WRu$_3$ (P$\bar{6}$m2) by DFT-r2SCAN => nearest-neighbour spacing d(Ru–Ru) 2.65 Å, nearest-neighbour W–Ru distance 2.73 Å
LaTiSbO$_6$ (P$\bar{3}$1c) by DFT-r2SCAN => nearest-neighbour Ti–O distance 1.97 Å, nearest-neighbour Sb–O distance 1.98 Å, nearest-neighbour La–O distance 2.46 Å
C7H6O2 (P21/c) by r2SCAN+rVV10 => nearest-neighbour H–O distance 1.00 Å, nearest-neighbour C–H distance 1.08 Å, nearest-neighbour C–O distance 1.24 Å, nearest-neighbour spacing d(C–C) 1.38 Å
Sr2InRuO6 (C2/m) by DFT-r2SCAN => nearest-neighbour Ru–O distance 1.95 Å, nearest-neighbour In–O distance 2.14 Å, nearest-neighbour Sr–O distance 2.49 Å